{"compound": "orthorhombic Al₃SiSr₂", "space_group": "Pmm2, orthorhombic", "method": "r2SCAN", "electric field gradient V_zz at Si [×10²¹ V/m²]": -0.79, "η of the EFG at Si": 0.28}
{"compound": "PbAcO2I", "space_group": "P21/m", "method": "r²SCAN+rVV10", "average QTAIM charge of Pb [e]": 1.28, "average QTAIM charge of Ac [e]": 2.19, "average QTAIM charge of O [e]": -1.36, "average QTAIM charge of I [e]": -0.75}
{"compound": "rhombohedral CuF₁₂Rb₆", "space_group": "R3̄, rhombohedral", "method": "r2SCAN", "Cu–F nearest-neighbor distance [Å]": 1.91, "shortest F–F distance [Å]": 1.97, "Rb–F nearest-neighbor distance [Å]": 2.75}
{"compound": "monoclinic Ag₂Bi₂Pd₅", "space_group": "C2/m, monoclinic", "method": "r2SCAN", "Pd 4d projected DOS at the Fermi level (states/eV per Pd atom)": 0.46, "Ag 4d projected DOS at the Fermi level (states/eV per Ag atom)": 0.063, "Bi 6s projected DOS at the Fermi level (states/eV per Bi atom)": 0.11, "Bi 6p projected DOS at the Fermi level (states/eV per Bi atom)": 0.71}